Computed values

compound & symmetry & measured & functional & E_f [eV/atom] \\
\hline
Cu2Mg Laves phase & - & formation enthalpy = -35 kJ/mol, or -0.121 eV/atom (C15) & revTPSS & -0.1 \\
Fe2MnSi & Fm-3m & - & vdW-DF3-opt2 & -0.4 \\